{"compound": "aminated monoclinic HfO2(001), with 3.8 bridging NH2 and 3.8 bridging OH per nm², after replacing 3.8 NH2 per nm² by Br", "system": "1.05 nm² surface cell", "method": "r²SCAN+rVV10", "remark": "from a provisional projection; the starting surface has a lower form", "mean Br-Hf ICOHP for added Br bonded to 1 Hf [eV]": -4.26, "ICOBI_avg (Br–Hf) for added Br with 1 Br–Hf bonds": 0.77}